Computed values

* CoTi (space group Pm3̄m): DFT-PBEsol net magnetization 0.4 μB per atom
* TaTiMoPd (space group P4mm): PET-OMat-S (machine-learned potential) c44 58.70 GPa, Voigt-Reuss-Hill Poisson ratio ν_VRH 0.341, longitudinal sound speed in the polycrystalline material 4.963 km/s, polycrystalline shear wave velocity 2.440 km/s, Debye temperature from elastic constants 321.2 K
* Cs₃O₄RbRh (space group Cm), under +3.6% shear between [010] and [100]: DFT-HSE06 net magnetization 0.3 μB per atom
* C3H12TlN (space group R3m), at 3 GPa: HSE06+D3 theoretical bandgap energy 5.5 eV
* Ir₂YZn₃ (space group P6/mmm): DFT-PBEsol theoretical bandgap energy 0.0 eV
* As₂CaMgRb₂ (space group P4̄m2): DD-RSH-CAM theoretical smallest valence-to-conduction band gap at the same k-point 2.067 eV
* Fe₂PbSi (space group P4/mmm): MACE-MPA-0 (machine-learned potential) formation energy per atom 0.2 eV atom⁻¹
* BiLi₃O₄ (space group I4̄3m), lattice fixed to that of Li₃NbO₄: DFT-HSE06 Voigt-Reuss-Hill Poisson ratio ν_VRH 0.300, longitudinal sound speed in the polycrystalline material 5.745 km/s, polycrystalline shear wave velocity 3.070 km/s, Debye temperature from elastic constants 486.8 K
* Cl₂HgSSb₂Se (space group Cm), (100) biaxial strain, ε = -2%: DFT-PBEsol elastic strain energy 2.823 meV/atom, average in-plane normal stress (+ tensile, − compressive) -0.747 GPa
* As₃GeInZn (space group Cm), (001) biaxial strain, ε = -3%: DFT-r2SCAN cell parameter a 13.18 angstrom, b-axis lattice constant 3.978 angstrom, c-axis length 5.948 angstrom, D_calc 5.606 g/cm³, mean nearest-neighbour (NN) spacing 2.435 angstrom, minimum distance from In to its nearest neighbors 2.589 angstrom
* C7H6IN3O4S2 (space group P1): rVV10 V/N 12 Å³ per atom
* PtRh₂V₃ (space group P4/mmm): DFT-HSE06 theoretical bandgap energy 0.0 eV
* Al₂CaMgO₅ (space group Cm): DFT-PBEsol formation energy per atom -3.0 eV atom⁻¹
* InSiTe₃ (space group P3̄1m): rev-vdW-DF2 V/N 31 Å³ per atom
* CrAsSe4 (space group C2/m), spins parallel: DFT-HSE06 largest atomic spin magnetic moment 2.970 Bohr magnetons
* Li₇Pt₂ (space group P3̄1m): MS2 DOS within ~0.2 eV of E_F 0.462 states/eV per atom